Calculated properties

## IrGe (No. 62)
PBE results
magnetization M: 0.0 Bohr magnetons per atom

## Cu2GeSe3 (P1)
PBEsol results
magnetization M: 0.0 Bohr magnetons per atom

## RbFeW2O8 (No. 164)
r2SCAN results
magnetization M: 0.0 Bohr magnetons per atom

## NaLiGa2Te4 (No. 82)
r²SCAN+rVV10 results
magnetization M: 0.0 Bohr magnetons per atom

## KGdS2 (No. 166)
PBE results
magnetization M: 0.0 Bohr magnetons per atom

## CsRbAl2Ti2O8 (No. 81)
r2SCAN results
magnetization M: 0.0 Bohr magnetons per atom

## L21 Ir2MnGa
r2SCAN results
magnetization M: 0.0 Bohr magnetons per atom

## Cs2AgTaS4 (No. 70)
HSEsol results
magnetization M: 0.0 Bohr magnetons per atom

## Na2Cd4S5 (No. 160)
r²SCANh results
magnetization M: 0.0 Bohr magnetons per atom

## K2Ti2O5 (No. 12)
r²SCAN+U results
magnetization M: 0.0 Bohr magnetons per atom

## BaMnGe (No. 129)
PBE results
magnetization M: 0.0 Bohr magnetons per atom

## Na4B2O5 (No. 63)
r2SCAN results
magnetization M: 0.0 Bohr magnetons per atom

## Heusler Ni2FeSn
PBE results
magnetization M: 0.8 Bohr magnetons per atom

## CrV2O7 (C2)
r²SCAN+U results
magnetization M: 0.2 Bohr magnetons per atom

## Na3CuSe2 (No. 132)
r²SCAN+rVV10 results
magnetization M: 0.0 Bohr magnetons per atom

## Ag3SbS3 (No. 146)
r²SCAN+rVV10 results
magnetization M: 0.0 Bohr magnetons per atom